Within r²SCAN, Ti2ZrZn3 (P4/mmm) is found to have a formation energy of -0.26 eV per atom.

Within HSE, LiAgMgSiSe3Te (P1) is found to have a formation energy of -0.78 eV per atom.

Within HSE, Au2Ag3 (Immm) is found to have a formation energy of -0.06 eV per atom.

KTiF2Cl2 (P4/mmm) was studied in r²SCAN, where its formation energy equals -2.81 eV per atom.

Mg3PtSi3Ge2 (P-62m) was studied in r2SCAN+rVV10, where its formation energy equals -0.17 eV per atom.

Within PET-OMat-S (machine-learned potential), NaLi2P (Fm-3m) is found to have a formation energy of -0.56 eV per atom.

Within GGA-PBEsol, CuHf2Bi3 (P-4m2) is found to have a formation energy of -0.10 eV per atom.

BaSrBi2O2Se3 (Cm) was studied in GGA-PBEsol, where its formation energy equals -1.55 eV per atom.

Pb4CdS3Se2 (I4mm) was studied in r2SCAN+SOC (remark: doubtful: it includes the strain energy of another functional's geometry), where its formation energy equals -0.57 eV per atom.

YCuMg5 (P4/mmm) was studied in GGA-PBEsol, where its formation energy equals -0.03 eV per atom.

Within r²SCAN, MoPt3 (I4/mmm) is found to have a formation energy of -0.28 eV per atom.

PbHg3S4 (I-42m) was studied in MACE-MPA-0 (machine-learned potential), where its formation energy equals -0.16 eV per atom.

Within rSCAN, La2CoNiSe6 (R-3) is found to have a formation energy of -1.17 eV per atom.

InScAl6N8 (P3m1) was studied in vdW-DF3-opt2, where its formation energy equals -1.35 eV per atom.

ordered PbSe0.8Te0.2 (R3m) was studied in BEEF-vdW, where its formation energy equals -0.40 eV per atom.

Within HSE, In2Ga3P3Sb2 (R3m) is found to have a formation energy of -0.25 eV per atom.

Within GGA-PBEsol, BaCuSn (P4/nmm) is found to have a formation energy of -0.41 eV per atom.

Within BLYP, Rb2K2HgP2 (R-3m) is found to have a formation energy of -0.56 eV per atom.

YSc4AlN6 (P-3m1) was studied in DFT-LDA, where its formation energy equals -2.08 eV per atom.

ScRuNiSn (F-43m) was studied in GGA-PBEsol, where its formation energy equals -0.50 eV per atom.

Within GGA-PBEsol, Cu2CdSiO4 (C2/m) is found to have a formation energy of -1.36 eV per atom.

Ga3Al4Sb7 (R3m) was studied in r²SCAN, where its formation energy equals -0.25 eV per atom.

Within GGA-PBEsol, K3TaS4 (I-43m) is found to have a formation energy of -1.24 eV per atom.

Within r2SCAN+rVV10, LiAlTe2 (P3m1) is found to have a formation energy of -0.70 eV per atom.